Simulation summary

- rhombohedral Na3Li3CoCl8 [R-3m]: r2SCAN+U shifted to the HSE06 gap ordinary index no at 589 nm (E ⊥ c) 1.68, RI at 589 nm (along c) 1.67
- trigonal NaMgRhF6 [P-31c]: r2SCAN shifted to the HSE06 gap ordinary index no at 589 nm (E ⊥ c) 1.54, RI at 589 nm (along c) 1.50
- rhombohedral Rb2K2ZnSb2 [R-3m]: r2SCAN+rVV10 shifted to the HSE06 gap ordinary index no at 589 nm (E ⊥ c) 2.58, RI at 589 nm (along c) 3.60
- Na4GeSe4·14H2O [C2]: r2SCAN+rVV10 shifted to the HSE06 gap n at 589 nm along the indicatrix axis 30° from the crystallographic c axis 1.80, real part of the refractive index at 589 nm with the electric field 13° off the a axis 1.82, index of refraction along b at a wavelength of 589 nm 1.82
- Cs2LiVCl6 [P-3m1]: r2SCAN+U+rVV10 shifted to the HSE06 gap ordinary index no at 589 nm (E ⊥ c) 1.77, RI at 589 nm (along c) 1.79
- monoclinic Tl2CaBr8 [C2/m]: r2SCAN+rVV10 shifted to the HSE06 gap index of refraction along b at a wavelength of 589 nm 2.11, refractive index along c* at a wavelength of 589 nm 2.14, refractive index along the a axis at 589 nm 2.26
- tetragonal Bi2O2IBr [P4mm]: r2SCAN shifted to the HSE06 gap + SOC ordinary index no at 589 nm (E ⊥ c) 3.04, RI at 589 nm (along c) 2.68
- NaNpTiO6 [P-31c]: r2SCAN shifted to the HSE06 gap ordinary index no at 589 nm (E ⊥ c) 2.38, RI at 589 nm (along c) 2.00
- CuAl2Cl8 [P21/c]: r2SCAN+rVV10 shifted to the HSE06 gap real part of the refractive index at 589 nm with the electric field 35° off the a axis 1.70, index of refraction along b at a wavelength of 589 nm 1.74, n at 589 nm along the indicatrix axis 39° from the crystallographic c axis 1.80
- orthorhombic Ca2SiO3(OH)2 [Pbca]: r2SCAN shifted to the HSE06 gap refractive index along the a axis at 589 nm 1.65, index of refraction along b at a wavelength of 589 nm 1.64, RI at 589 nm (along c) 1.63; vs observed: refractive index 1.62 (α-dicalcium silicate hydrate, orthorhombic, at 589 nm, middle principal value), refractive index 1.633 (α-dicalcium silicate hydrate, orthorhombic, at 589 nm, greatest principal value)
- monoclinic Rb2NaCrI6 [C2/m]: r2SCAN+U+rVV10 shifted to the HSE06 gap n at 589 nm along the indicatrix axis 47° from the crystallographic c axis 2.20, real part of the refractive index at 589 nm with the electric field 34° off the a axis 2.41, index of refraction along b at a wavelength of 589 nm 2.43
- monoclinic LaPSe4 [P21/m]: r2SCAN+rVV10 shifted to the HSE06 gap n at 589 nm along the indicatrix axis 16° from the crystallographic c axis 2.58, index of refraction along b at a wavelength of 589 nm 2.78, real part of the refractive index at 589 nm with the electric field 20° off the a axis 2.81
- tetragonal NiInIO6 [P42nm]: r2SCAN shifted to the HSE06 gap ordinary index no at 589 nm (E ⊥ c) 2.06, RI at 589 nm (along c) 2.13
- monoclinic NaSbF4 [P21/c]: r2SCAN+rVV10 shifted to the HSE06 gap real part of the refractive index at 589 nm with the electric field 47° off the a axis 1.57, n at 589 nm along the indicatrix axis 39° from the crystallographic c axis 1.64, index of refraction along b at a wavelength of 589 nm 1.66
- monoclinic GdNi2O4 [C2/c]: r2SCAN+U shifted to the HSE06 gap n at 589 nm along the indicatrix axis 6° from the crystallographic c axis 2.19, refractive index n for 589 nm light polarised nearly normal to the b–c plane 2.70, index of refraction along b at a wavelength of 589 nm 2.86
- Cs2VI4Br2 [P-1]: r2SCAN+U+rVV10 shifted to the HSE06 gap real part of the refractive index at 589 nm with the electric field 31° off the a axis 1.79, index of refraction at 589 nm along a principal axis tilted 40° from b 1.98, n at 589 nm along the indicatrix axis 38° from the crystallographic c axis 2.06
- tetragonal CsPb2Cl5: r2SCAN+rVV10 shifted to the HSE06 gap ordinary index no at 589 nm (E ⊥ c) 2.09, RI at 589 nm (along c) 2.01
- rhombohedral Tl2SrCaCl6 [R3]: r2SCAN shifted to the HSE06 gap + SOC ordinary index no at 589 nm (E ⊥ c) 1.86, RI at 589 nm (along c) 1.83
- triclinic Na2ZrGe2O7 [P-1]: r2SCAN shifted to the HSE06 gap index of refraction at 589 nm along a principal axis tilted 16° from b 1.73, n at 589 nm along the indicatrix axis 26° from the crystallographic c axis 1.76, real part of the refractive index at 589 nm with the electric field 27° off the a axis 1.78
- orthorhombic K2TcOCl5 [Pnma]: r2SCAN+rVV10 shifted to the HSE06 gap refractive index along the a axis at 589 nm 1.97, index of refraction along b at a wavelength of 589 nm 1.96, RI at 589 nm (along c) 1.96
- rhombohedral Cs3Na3CdCl8 [R-3m]: r2SCAN+rVV10 shifted to the HSE06 gap ordinary index no at 589 nm (E ⊥ c) 1.64, RI at 589 nm (along c) 1.65
- monoclinic GdAgSeS [P21]: r2SCAN shifted to the HSE06 gap refractive index n for 589 nm light polarised nearly normal to the b–c plane 2.92, index of refraction along b at a wavelength of 589 nm 3.00, n at 589 nm along the indicatrix axis 6° from the crystallographic c axis 3.00
- monoclinic LaBi3Se6 [P21/m]: r2SCAN shifted to the HSE06 gap + SOC index of refraction along b at a wavelength of 589 nm 4.15, real part of the refractive index at 589 nm with the electric field 52° off the a axis 4.29, n at 589 nm along the indicatrix axis 33° from the crystallographic c axis 4.60
- monoclinic TlCoVCl6 [C2]: r2SCAN+U+rVV10 shifted to the HSE06 gap real part of the refractive index at 589 nm with the electric field 33° off the a axis 1.92, index of refraction along b at a wavelength of 589 nm 1.95, n at 589 nm along the indicatrix axis 34° from the crystallographic c axis 1.98
- PbYCuS3 [Pnma]: r2SCAN shifted to the HSE06 gap + SOC refractive index along the a axis at 589 nm 3.27, index of refraction along b at a wavelength of 589 nm 3.44, RI at 589 nm (along c) 3.33
- orthorhombic Sc2CrTeO8 [Cmmm]: r2SCAN shifted to the HSE06 gap refractive index along the a axis at 589 nm 2.44, index of refraction along b at a wavelength of 589 nm 1.99, RI at 589 nm (along c) 2.21
- monoclinic Li2BaGeSe3S [Cm]: r2SCAN+rVV10 shifted to the HSE06 gap n at 589 nm along the indicatrix axis 11° from the crystallographic c axis 2.36, real part of the refractive index at 589 nm with the electric field 52° off the a axis 2.39, index of refraction along b at a wavelength of 589 nm 2.42
- rhombohedral CaCeN2 [R-3m]: r2SCAN shifted to the HSE06 gap ordinary index no at 589 nm (E ⊥ c) 3.27, RI at 589 nm (along c) 2.87
- AgCrSnSe2S2 [Imm2]: r2SCAN shifted to the HSE06 gap refractive index along the a axis at 589 nm 3.58, index of refraction along b at a wavelength of 589 nm 3.76, RI at 589 nm (along c) 3.72
- monoclinic Rb2NpO2F4 [C2/m]: r2SCAN shifted to the HSE06 gap n at 589 nm along the indicatrix axis 35° from the crystallographic c axis 1.53, index of refraction along b at a wavelength of 589 nm 1.55, real part of the refractive index at 589 nm with the electric field 37° off the a axis 1.70
- monoclinic CsCaTiBr6 [C2]: r2SCAN+U+rVV10 shifted to the HSE06 gap n at 589 nm along the indicatrix axis 30° from the crystallographic c axis 1.77, real part of the refractive index at 589 nm with the electric field 31° off the a axis 1.78, index of refraction along b at a wavelength of 589 nm 1.80
- LaN [Pmmn]: r2SCAN shifted to the HSE06 gap refractive index along the a axis at 589 nm 2.88, index of refraction along b at a wavelength of 589 nm 2.74, RI at 589 nm (along c) 2.85